Within PBEsol on r2SCAN geometries, vacancy-assisted Zn migration in HfN in Fm-3m (substitutional on the Hf site, paired with a Hf vacancy, chemical potentials limited by the elemental phases or spontaneous vacancy formation, competing compounds neglected) (remark: the same calculation in r2SCAN missed its lab check; diffusion in real samples may be far faster) is found to have an activation energy of diffusion with equilibrium vacancies (Hf-rich) of 5.70 eV and an activation energy of diffusion with equilibrium vacancies (N-rich) of 3.81 eV.
Vacancy-assisted Si migration in NZr in Fm-3m (substitutional on the N site, paired with a N vacancy, chemical potentials limited by the elemental phases or spontaneous vacancy formation, competing compounds neglected) was studied in r2SCAN meta-GGA (remark: this method missed its lab check; diffusion in real samples may be far faster), where its activation energy of diffusion with equilibrium vacancies (Zr-rich) equals 3.18 eV and its activation energy of diffusion with equilibrium vacancies (N-rich) equals 5.40 eV.
Within RPBE on r2SCAN geometries, vacancy-assisted Rh migration in Si2Ti in Fddd (replacing titanium, paired with a vacancy on the Ti sublattice, a shortest and c longest axis, rich limits from elemental solids or vacancy formation energy falling to zero, secondary compounds ignored) (remark: the same calculation in r2SCAN missed its lab check; an upper bound; diffusion in real samples may be far faster) is found to have an activation energy of diffusion with equilibrium vacancies (Ti-rich) of 7.19 eV and an activation energy of diffusion with equilibrium vacancies (Si-rich) of 5.64 eV.
Vacancy-assisted W migration in NiSi in Pnma (substitutional on the Ni site, paired with a Ni vacancy, b < a < c setting, chemical potentials limited by the elemental phases or spontaneous vacancy formation, competing compounds neglected) was studied in PBEsol on r2SCAN geometries (remark: the same calculation in r2SCAN missed its lab check; diffusion in real samples may be far faster), where its activation energy of diffusion with equilibrium vacancies (Ni-rich) equals 3.96 eV and its activation energy of diffusion with equilibrium vacancies (Si-rich) equals 2.78 eV.
Within r2SCAN meta-GGA, vacancy-assisted Ru migration in CW in P-6m2 (substitutional on the W site, paired with a W vacancy, chemical potentials limited by the elemental phases or spontaneous vacancy formation, competing compounds neglected) (remark: this method missed its lab check; diffusion in real samples may be far faster) is found to have an activation energy of diffusion with equilibrium vacancies (W-rich) of 10.36 eV and an activation energy of diffusion with equilibrium vacancies (C-rich) of 9.90 eV.
Vacancy-assisted Na migration in Ru in P6_3/mmc (substituting for Ru, as a complex with a vacant Ru site) was studied in optB86b-vdW on r2SCAN geometries (remark: the same calculation in r2SCAN missed its lab check on differences between solutes), where its activation energy of diffusion with equilibrium vacancies equals 4.62 eV and its activation energy of diffusion at a fixed vacancy concentration equals 1.69 eV.
Vacancy-assisted Ge migration in AlNi in Pm-3m (substitutional on the Al site, paired with an Al vacancy, chemical potentials limited by the elemental phases or spontaneous vacancy formation, competing compounds neglected) was studied in RPBE on r2SCAN geometries (remark: the same calculation in r2SCAN missed its lab check; an upper bound; diffusion in real samples may be far faster), where its activation energy of diffusion with equilibrium vacancies (Ni-rich) equals 2.34 eV and its activation energy of diffusion with equilibrium vacancies (Al-rich) equals 3.39 eV.
Within r2SCAN meta-GGA, Zn migration by the vacancy mechanism in TiN in Fm-3m (on N's site, paired with a vacancy of N, rich limits set by the pure elements or spontaneous vacancies, ignoring other compounds) (remark: this method missed its lab check; diffusion in real samples may be far faster) is found to have an activation energy of diffusion with equilibrium vacancies (Ti-rich) of 2.83 eV and an activation energy of diffusion with equilibrium vacancies (N-rich) of 5.05 eV.
Pt migration by the vacancy mechanism in RuAl in Pm-3m (on Ru's site, paired with a vacancy of Ru, rich limits set by the pure elements or spontaneous vacancies, ignoring other compounds) was studied in PBEsol on r2SCAN geometries (remark: the same calculation in r2SCAN missed its lab check; diffusion in real samples may be far faster), where its activation energy of diffusion with equilibrium vacancies (Ru-rich) equals 4.18 eV and its activation energy of diffusion with equilibrium vacancies (Al-rich) equals 2.92 eV.
Within RPBE on r2SCAN geometries, vacancy-assisted Co migration in W in Im-3m (substituting for W, as a complex with a vacant W site) (remark: the same calculation in r2SCAN missed its lab check on differences between solutes) is found to have an activation energy of diffusion with equilibrium vacancies of 4.66 eV and an activation energy of diffusion at a fixed vacancy concentration of 1.41 eV.
Within optB86b-vdW on r2SCAN geometries, vacancy-assisted Ni migration in Si2Ta in P6_222 (substitutional on the Ta site, paired with a Ta vacancy, chemical potentials limited by the elemental phases or spontaneous vacancy formation, competing compounds neglected) (remark: the same calculation in r2SCAN missed its lab check; an upper bound; diffusion in real samples may be far faster) is found to have an activation energy of diffusion with equilibrium vacancies (Ta-rich) of 7.98 eV and an activation energy of diffusion with equilibrium vacancies (Si-rich) of 6.62 eV.
Within PBEsol on r2SCAN geometries, vacancy-assisted Co migration in CTi in Fm-3m (substitutional on the Ti site, paired with a Ti vacancy, chemical potentials limited by the elemental phases or spontaneous vacancy formation, competing compounds neglected) (remark: the same calculation in r2SCAN missed its lab check; an upper bound; a lower path may be missing; diffusion in real samples may be far faster) is found to have an activation energy of diffusion with equilibrium vacancies (Ti-rich) of 9.50 eV and an activation energy of diffusion with equilibrium vacancies (C-rich) of 8.83 eV.
Vacancy-assisted Au migration in Al2Cu in I4/mcm (substitutional on the Al site, paired with an Al vacancy, chemical potentials limited by the elemental phases or spontaneous vacancy formation, competing compounds neglected) was studied in optB86b-vdW on r2SCAN geometries (remark: the same calculation in r2SCAN missed its lab check; an upper bound; diffusion in real samples may be far faster), where its activation energy of diffusion with equilibrium vacancies (Cu-rich) equals 1.39 eV and its activation energy of diffusion with equilibrium vacancies (Al-rich) equals 1.63 eV.